First-principles data

interstitial Re in amorphous Ti38B25N37, initially placed in the largest voids and relaxed, averaged over sites / RPBE on r2SCAN geometries (remark: the same calculation in r2SCAN missed its lab check; a learned potential made the glass; other atoms move most in some hops; single hops understate the barrier to diffusion) / activation energy of the lowest-barrier elementary jump 1.90 eV / solution energy at the transition state of the lowest-barrier hop (bulk Re reference) 2.97 eV
interstitial P in amorphous TiB2, initially placed in the largest voids and relaxed, averaged over sites / PBEsol on r2SCAN geometries (remark: the same calculation in r2SCAN missed its lab check; a learned potential made the glass; the glass settled further at some sites; single hops understate the barrier to diffusion) / activation energy of the lowest-barrier elementary jump 1.70 eV